First-principles data

compound; system; theory; minimum C-Ru distance [Å]; Bader charge of the C solute [e]; Voronoi volume of the carbon solute atom [Å³]
C interstitial at the asymmetric 70° (10 -6 -4 1)/(8 -6 -2 -9) grain boundary in hcp Ru; number 9 of 94 candidate sites, most stable first, ranked by a machine-learned force field, solute areal density 0.99 nm⁻²; r2SCAN; 2.00; -0.80; 10.1